First-principles data

PBE run on CuCr2S4 (Fd-3m), started as Fd-3m finished: ρ_calc = 4.103 g cm⁻³, nearest-neighbor distance averaged over all atoms = 2.306 angstrom, a-axis length = 9.857 angstrom, minimum Cu–neighbor distance d_min = 2.274 angstrom [expt.: a = 9.82 Å (spinel)]
MACE-MPA-0 (machine-learned potential) run on CeLi₂P₂ (P4/nmm) (remark: without LO-TO splitting) finished: highest-frequency Γ mode without LO–TO splitting = 530 1/cm